DFT results

Formula  Space group  System  Functional  Remark  Surface energy [J/m2]  experiment
CaCu2Al2  I4/mmm  (100) surface, 8.3 Å film  MS-B86bl  doubtful: it includes the strain energy of another functional's geometry  1.05  -
Sc2Te3  Immm  (010) surface, 17.3 Å film  HSE06  -  0.26  -
In2La3Ge  P-3m1, No. 164  (10-10) surface, d_slab = 4.7 Å  AM05  doubtful: it includes the strain energy of another functional's geometry  0.99  -
CaMgNi2In4  Amm2  (010) surface, 6.3 Å film  N12  doubtful: it includes the strain energy of another functional's geometry  1.06  -
In3GaTe4  R-3m  (11-20) surface, 8.6 Å film  HSE06  doubtful: it includes the strain energy of another functional's geometry  0.17  -
InGa3P3As  R3m  (11-20) surface, 5.9 Å film  r2SCAN  -  0.76  -
Cu2NpGe2  I4/mmm, No. 139  (100) surface, d_slab = 4.0 Å  MACE-MPA-0 (machine-learned potential)  -  1.23  -
NiBaSi  Cmce, No. 64  (001) surface, d_slab = 11.3 Å  MACE-MPA-0 (machine-learned potential)  -  0.96  -
RuGeSi  P4/nmm, No. 129  (100) surface, d_slab = 10.2 Å  BLYP  -  0.65  -
Ni4Ta3  I4/mmm, No. 139  (100) surface, d_slab = 6.3 Å  EAM (force field)  -  2.19  -
Sn2Pb3Se5  R-3m, No. 166  (11-20) surface, d_slab = 6.4 Å  LDA  doubtful: it includes the strain energy of another functional's geometry  0.63  -
Mo2WNbC2  P21, No. 4  (001) surface, d_slab = 18.2 Å  SevenNet-l3i5 (machine-learned potential)  -  3.00  -
CuIrHfSc  F-43m, No. 216  (110) surface, d_slab = 4.5 Å  vdW-DF-cx  doubtful: it includes the strain energy of another functional's geometry  1.94  -
Ni3Ba  R-3m, No. 166  (11-20) surface, d_slab = 4.1 Å  SevenNet-l3i5 (machine-learned potential)  -  0.97  -
Zn4Rh2Y  P42/mnm, No. 136  (100) surface, d_slab = 7.4 Å  PBEsol  -  1.67  -
D024 Pd3Zr  -  (0001) surface, d_slab = 20.7 Å  r2SCAN  -  1.79  -
Al5Rh6Ti  Cmmm, No. 65  (010) surface, d_slab = 19.0 Å  PET-MAD-S 1.6 (machine-learned potential)  -  1.80  -
PdPtTe2Se2  Pc, No. 7  (010) surface, d_slab = 6.5 Å  HISS+SOC  doubtful: it includes the strain energy of another functional's geometry  -0.14  -
Nb3Ti2N5  C2/m, No. 12  (001) surface, d_slab = 14.5 Å  PBEsol  -  2.03  -
PtY2  Pnma, No. 62  (001) surface, d_slab = 8.7 Å  PET-OMat-S (machine-learned potential)  -  0.78  -
Pt4V  I4/m, No. 87  (100) surface, d_slab = 9.2 Å  WC  doubtful: it includes the strain energy of another functional's geometry  2.79  -
Al3Rh  P63/mmc, No. 194  (11-20) surface, d_slab = 4.3 Å  HISS  doubtful: it includes the strain energy of another functional's geometry  1.56  -
iron trialuminide  P42/mnm, No. 136  (001) surface, d_slab = 15.7 Å  r2SCAN  -  2.29  -
SnPt2SrAs  P21/m, No. 11  (010) surface, d_slab = 8.9 Å  r2SCAN  -  0.73  -
NiMoTiHf  P4mm, No. 99  (110) surface, d_slab = 11.2 Å  rev-vdW-DF2  doubtful: it includes the strain energy of another functional's geometry  2.32  -
Sn2Ni3  R-3m, No. 166  (10-11) surface, d_slab = 17.6 Å  r2SCAN+rVV10  doubtful: it includes the strain energy of another functional's geometry  1.47  -
Ba3ZnN2O  P4/mmm  (110) surface, 11.5 Å film  HSE06  -  0.33  -
AgSbS2  Pnma  (100) surface, 12.3 Å film  r2SCAN+D3(BJ)-ATM+SOC  doubtful: it includes the strain energy of another functional's geometry  0.49  -
MoCrCN  P-3m1, No. 164  (11-20) surface, d_slab = 5.5 Å  r2SCAN  doubtful  2.75  -
ferric oxide  R-3c, No. 167  (10-11) surface, d_slab = 7.8 Å  WC  doubtful: it includes the strain energy of another functional's geometry  1.67  Fe2O3 (haematite, R-3c): mean surface energy = 1.357 J/m² (surface free energy in vacuo)
Cu2Au  I41/amd, No. 141  (001) surface, d_slab = 11.5 Å  PBEsol  -  1.30  -
quaternary Heusler SnCoRhMn  -  (110) surface, d_slab = 8.6 Å  MS-B86bl  doubtful: it includes the strain energy of another functional's geometry  1.68  -